Computed values

Ba3Zn2Sn2 (space group C2/m, No. 12), Cs replacing Ba (8-fold site), 1 in 12
functional: DFT (PBEsol)
density of states within about 0.4 eV of the Fermi energy: 0.649 states/eV per atom

In2SnGeTe4 (space group P2/m, No. 10), Bi replacing Te (next to 2 Ge, 3 In and 1 Sn), 12.5% Bi
functional: DFT (LDA)
density of states within about 0.4 eV of the Fermi energy: 0.423 states/eV per atom

CrTi2ZrN4 (space group R3m), C substituting for N (next to 3 Cr and 3 Ti), 1 in 16
functional: DFT (r2SCAN)
density of states within about 0.4 eV of the Fermi energy: 0.312 states/eV per atom
electron spin polarization in an energy window around E_F: -13.40 %
total spin moment m_s of the cell: 8.839 μ_B
largest atomic spin magnetic moment: 2.414 μ_B

Pt4Ni3 (space group R3, No. 146), neutral Pt vacancy defect (site 1 of 2), 28-atom cell
functional: DFT (PBEsol)
density of states within about 0.4 eV of the Fermi energy: 1.482 states/eV per atom
electron spin polarization in an energy window around E_F: -35.77 %
total spin moment m_s of the cell: 12.86 μ_B
largest atomic spin magnetic moment: 0.792 μ_B

RuCo2Cu (space group R3m, No. 160), Mn replacing Co (site 4 of 4), 25% Mn
functional: DFT (r2SCAN)
density of states within about 0.4 eV of the Fermi energy: 0.922 states/eV per atom
electron spin polarization in an energy window around E_F: -24.40 %
total spin moment m_s of the cell: 9.211 μ_B
largest atomic spin magnetic moment: 3.486 μ_B

Au4Cu3Ga (space group Fmmm, No. 69)
functional: DFT (r2SCAN)
density of states within about 0.4 eV of the Fermi energy: 0.286 states/eV per atom

Fe5CoPtNi5 (space group Cm, No. 8)
functional: DFT (r2SCAN)
density of states within about 0.4 eV of the Fermi energy: 0.670 states/eV per atom
electron spin polarization in an energy window around E_F: -61.35 %
largest atomic spin magnetic moment: 3.005 μ_B

AuNiSb (space group F-43m, No. 216)
functional: rSCAN
density of states within about 0.4 eV of the Fermi energy: 0.531 states/eV per atom

Ti3Ir2Pd (space group P4/mmm, No. 123)
functional: SCAN
density of states within about 0.4 eV of the Fermi energy: 0.974 states/eV per atom

La2InBi5 (space group Cmmm, No. 65)
functional: hybrid DFT (HSE06)
density of states within about 0.4 eV of the Fermi energy: 0.494 states/eV per atom

CaIr4Zn8 (space group I4/mmm, No. 139), neutral antisite Ca on the Ir sublattice, 26-atom cell
functional: r²SCAN+SOC
density of states within about 0.4 eV of the Fermi energy: 0.401 states/eV per atom

Pt7Cu5 (space group P4mm), Ag substituting for Cu (site 3 of 5), 5% Ag
functional: r²SCAN+SOC
remark: doubtful
density of states within about 0.4 eV of the Fermi energy: 0.932 states/eV per atom

A15 trimolybdenum silicide, Pb replacing Mo, 1 in 24
functional: DFT (PBEsol)
remark: doubtful: the average over energy may be far from the value at the Fermi level itself, and can even change the other way
density of states within about 0.4 eV of the Fermi energy: 0.537 states/eV per atom

CaCu6Al6 (space group C2/m), neutral Al vacancy (site 2 of 3), 26-atom cell
functional: r²SCAN+D3(BJ)-ATM
density of states within about 0.4 eV of the Fermi energy: 0.324 states/eV per atom

TaW3S4Se4 (space group Pmm2), As substituting for Se (next to 3 W), 1 in 8
functional: GFN1-xTB (tight binding)
density of states within about 0.4 eV of the Fermi energy: 0.498 states/eV per atom

CaMgIn (space group P31m, No. 157), neutral In vacancy defect (next to 3 Ca and 6 Mg), 27-atom cell
functional: r²SCAN-L
density of states within about 0.4 eV of the Fermi energy: 0.564 states/eV per atom